At the the Bethe-Salpeter equation (on r2SCAN's bands, from G0W0's gap) level, tetragonal Al1 Li1 O2 (I4₁/amd) shows a calculated optical gap (first bright exciton, based on the G₀W₀ band gap) of 9.38 eV.

According to the Bethe-Salpeter equation (on r2SCAN's bands, from G0W0's gap), NaScO2 (Cmme) (gap: G0W0) has a calculated optical gap (first bright exciton, based on the G₀W₀ band gap) of 5.98 eV.

At the the Bethe-Salpeter equation (on r2SCAN's bands, from G0W0's gap) level, trigonal Mg2 Nb2 O9 Zn2 (P3̄c1) (gap: G0W0) shows a calculated optical gap (first bright exciton, based on the G₀W₀ band gap) of 4.57 eV.

According to the Bethe-Salpeter equation (on r2SCAN's bands, from G0W0's gap), monoclinic As2 Ca1 Mg1 O7 (C2) (gap: G0W0) has a calculated optical gap (first bright exciton, based on the G₀W₀ band gap) of 6.00 eV.

According to the Bethe-Salpeter equation (on r2SCAN's bands, from G0W0's gap), rhombohedral Na3 O3 P1 Se1 (R3c) has a calculated optical gap (first bright exciton, based on the G₀W₀ band gap) of 6.10 eV.

At the the Bethe-Salpeter equation (on r2SCAN's bands, from G0W0's gap) level, Ca(OH)F (Pnma) shows a calculated optical gap (first bright exciton, based on the G₀W₀ band gap) of 7.20 eV.

At the the Bethe-Salpeter equation (on r2SCAN's bands, from G0W0's gap) level, huntite-type YSc₃(BO₃)₄ (gap: G0W0) shows a calculated optical gap (first bright exciton, based on the G₀W₀ band gap) of 6.88 eV.

According to the Bethe-Salpeter equation (on r2SCAN's bands, from G0W0's gap), cubic Cl6 Cs2 Ti1 (Fm3̄m) (gap: G0W0) has a calculated optical gap (first bright exciton, based on the G₀W₀ band gap) of 3.30 eV.

According to the Bethe-Salpeter equation (on r2SCAN's bands, from G0W0's gap), monoclinic Br1 F8 N1 (Cm) (gap: G0W0) has a calculated optical gap (first bright exciton, based on the G₀W₀ band gap) of 5.38 eV.

According to the Bethe-Salpeter equation (on r2SCAN's bands, from G0W0's gap), tetragonal Al1 O4 P1 (I4̄) has a calculated optical gap (first bright exciton, based on the G₀W₀ band gap) of 9.50 eV.

According to the Bethe-Salpeter equation (on r2SCAN's bands, from G0W0's gap), hexagonal Li1 Na1 O2 (P6₃/mmc) (gap: G0W0) has a calculated optical gap (first bright exciton, based on the G₀W₀ band gap) of 3.60 eV.

According to the Bethe-Salpeter equation (on r2SCAN's bands, from G0W0's gap), triclinic As1 B1 F7 Rb1 (P1̄) has a calculated optical gap (first bright exciton, based on the G₀W₀ band gap) of 7.51 eV.

According to the Bethe-Salpeter equation (on r2SCAN's bands, from G0W0's gap), Li2SiO3 (Cmc21) (gap: G0W0) has a calculated optical gap (first bright exciton, based on the G₀W₀ band gap) of 8.11 eV.

According to the Bethe-Salpeter equation (on r2SCAN's bands, from G0W0's gap), hexagonal Ba3 Nb2 O9 Sr1 (P6₃/m) (gap: G0W0) has a calculated optical gap (first bright exciton, based on the G₀W₀ band gap) of 4.93 eV.

At the the Bethe-Salpeter equation (on r2SCAN's bands, from G0W0's gap) level, SnB2O3F2 (P31m) (gap: G0W0) shows a calculated optical gap (first bright exciton, based on the G₀W₀ band gap) of 6.55 eV.

According to the Bethe-Salpeter equation (on r2SCAN's bands, from G0W0's gap), Na2SnO2 (P212121) (gap: G0W0) has a calculated optical gap (first bright exciton, based on the G₀W₀ band gap) of 3.49 eV.

At the the Bethe-Salpeter equation (on r2SCAN's bands, from G0W0's gap) level, vacancy-ordered double perovskite K₂TiCl₆ (Fm3̄m) (gap: G0W0) shows a calculated optical gap (first bright exciton, based on the G₀W₀ band gap) of 3.39 eV.

At the the Bethe-Salpeter equation (on r2SCAN's bands, from G0W0's gap) level, monoclinic As1 Cs1 O2 (Cc) (gap: G0W0) shows a calculated optical gap (first bright exciton, based on the G₀W₀ band gap) of 4.42 eV.

At the the Bethe-Salpeter equation (on r2SCAN's bands, from G0W0's gap) level, monoclinic Ca1 N2 Si1 (Cc) (gap: G0W0) shows a calculated optical gap (first bright exciton, based on the G₀W₀ band gap) of 5.47 eV.

At the the Bethe-Salpeter equation (on r2SCAN's bands, from G0W0's gap) level, trigonal Cd1 Mg3 O9 Ta2 (P3c1) (gap: G0W0) shows a calculated optical gap (first bright exciton, based on the G₀W₀ band gap) of 5.28 eV.

At the the Bethe-Salpeter equation (on r2SCAN's bands, from G0W0's gap) level, tetragonal Cl1 H1 Sr1 (P4/nmm) shows a calculated optical gap (first bright exciton, based on the G₀W₀ band gap) of 5.95 eV.

According to the Bethe-Salpeter equation (on r2SCAN's bands, from G0W0's gap), 6H hexagonal perovskite Ba₃SrTa₂O₉ has a calculated optical gap (first bright exciton, based on the G₀W₀ band gap) of 5.32 eV.

At the the Bethe-Salpeter equation (on r2SCAN's bands, from G0W0's gap) level, Ba3Sc2WO9 (P-3m1) (gap: G0W0) shows a calculated optical gap (first bright exciton, based on the G₀W₀ band gap) of 4.30 eV.

At the the Bethe-Salpeter equation (on r2SCAN's bands, from G0W0's gap) level, orthorhombic Hf(SO₄)₂·4H₂O (Fddd) shows a calculated optical gap (first bright exciton, based on the G₀W₀ band gap) of 6.97 eV.